Simulation summary

According to PET-OMAD-S (machine-learned potential), TiMoC2 (P4/mmm) has a bulk modulus K of 278 GPa.

At the PBE+D3(BJ) level, a sheet of bismuth(III) telluride (under an in-plane biaxial strain of -1%) shows an E(ε) − E(0) of 1.561 meV atom⁻¹ and a mean normal membrane stress (tension positive) of -0.775 N/m.

At the r2SCAN level, a sheet of Mo3S4Se2 (under an in-plane biaxial strain of -1%) shows a theoretical Eg (direct) of 1.794 eV.

According to r2SCAN, RuNbN2 (P2/m) has a volume per atom of 10 Å³/atom.

At the LDA level, Os2P2NCl (Pc) (uniaxial [010] strain of -0.75%) shows an E(ε) − E(0) of 1.010 meV atom⁻¹ and a σ (uniaxial, tension positive) of -3.063 GPa.

According to MACE-MPA-0 (machine-learned potential), SiZr2TiO8 (P-4m2) (remark: without LO-TO splitting) has a highest-frequency Γ mode without LO–TO splitting of 690 1/cm.

At the PW91 level, PtZn3Se3Te (P4/mmm) (remark: doubtful) shows a D(E) averaged from about 0.2 eV below to about 0.2 eV above EF of 0.274 states/eV per atom.

At the WC level, Zn3MoN4 (Pmc2_1) shows a ΔE relative to the Pmn21 configuration of 140.6 meV atom⁻¹.

According to r2SCAN, alpha-tin has a bulk modulus K of 44 GPa. As measured, it has a bulk modulus of 42.6 GPa (α (diamond cubic)).

At the PET-OMAD-S (machine-learned potential) level, Sn2Si3Ge5 (R3m) shows a bulk modulus K of 62 GPa.

According to PBE, PdSiAs (F-43m) has a D(E) averaged from about 0.2 eV below to about 0.2 eV above EF of 0.545 states/eV per atom and an average vF of 7.002 10⁵ m/s.

At the PBE+D3(BJ) level, Mo3SnS4Se4 (Pmm2) shows a formation energy of -0.5 eV per atom.

At the PBE0 level, Al2O3 (P-3m1) shows a theoretical energy gap of 7.2 eV. As measured, Al2O3 (α, R-3c) has a band gap of 8.8 eV (direct).

According to PBEsol+U, Ba3MgP2O (P4/mmm) has a directional harmonic mean hole mass ⟨1/mh*⟩⁻¹ of 0.344 m₀.

At the TPSS level, rock salt hafnium mononitride (Fm-3m) (-2.4% (001) biaxial strain) shows a D(E) averaged from about 0.2 eV below to about 0.2 eV above EF of 0.286 states/eV per atom and an average vF of 11.22 10⁵ m/s.

At the PBEsol level, MgZnO2 (P3m1) (uniaxial [0001] strain of +1%) shows an E(ε) − E(0) of 0.292 meV atom⁻¹ and a σ (uniaxial, tension positive) of 1.176 GPa.

According to PET-OMat-S (machine-learned potential), WIr3O8 (P2/m) (remark: without LO-TO splitting) has a highest-frequency Γ mode without LO–TO splitting of 735 1/cm.

According to mBJ, CdMnTe2 (P3m1) (remark: not the ground state) has a magnetic moment of 1.2 μB/atom.

According to PBEsol, CaGdCuO4 (I4mm) has a D(E) averaged from about 0.2 eV below to about 0.2 eV above EF of 0.259 states/eV per atom, a spin polarization ratio near the Fermi energy of -0.32 % and a maximum spin magnetic moment on a single atom of 6.777 μB.

According to PBEsol, magnesiochromite (magnesium chromite) ([111] axis strained by -2.4%, remaining dimensions unchanged) (remark: not the ground state) has a ⟨dNN⟩ of 1.958 Å, a minimum first-shell coordination distance d_min of Mg of 1.943 Å and a longest Mg bond length in the first coordination shell of 1.957 Å.

According to PBE+U, Na4Mn3FeO8 (P2/m) has a volume per atom of 11 Å³/atom.

At the MS2 level, cadmium tin phosphide (P-4m2) (pressure: 2 GPa) shows a theoretical energy gap of 0.5 eV. As measured, CdSnP2 (chalcopyrite, I-42d) at ambient pressure has a band gap of 1.17 eV (direct, lowest interband transition A).

At the LDA level, AgAuCuSn (P3m1) (remark: doubtful: it includes the strain energy of another functional's geometry) shows a formation energy of 0.2 eV per atom.

At the PBE level, YLaSi2O7 (C2) shows an electron effective mass of 0.60 m₀.